Calculated properties

PBE+D3(BJ) run on trigonal PtSSe (P3m1), P3m1 order with 38% unlike pairs finished: volumetric mass density = 8.585 g/cc, mean distance to the closest neighbouring atom = 2.444 angstrom, a-axis length = 3.643 angstrom, c = 20.61 angstrom
DFT-PBE run on orthorhombic Si2GeO6 (C222), +1% biaxial strain in the (001) plane finished: a-axis length = 5.219 angstrom, lattice constant b = 9.194 angstrom, c = 5.628 angstrom, volumetric mass density = 2.765 g/cc, mean distance to the closest neighbouring atom = 1.640 angstrom, shortest Si–neighbor distance in the first coordination shell = 1.624 angstrom